Calculated properties

We ran LAK on r2SCAN geometries on an O atom (bonded to 2 Ga and 1 Zn; 2.24 Å from the defect) at interstitial H (charge +1; as a hydroxyl; nearest metals Ga at 2.4 Å, Zn at 2.7 Å, Zn at 2.9 Å, Zn at 2.9 Å and Ga at 3.1 Å) in a-InGaZnO4 (low density, 5.24 g/cc) (remark: such values missed their lab check; a learned potential made the glass) and found that its ¹⁷O quadrupole coupling constant (C_Q) is 3.37 MHz.
When an interstitial hydrogen atom (H_{i}) in rhodium aluminide [No. 221] is calculated with r2SCAN + defect scattering theory (remark: not checked against measurements), the Δρ0/c in the dilute limit is 6.10 μΩ cm per at.%.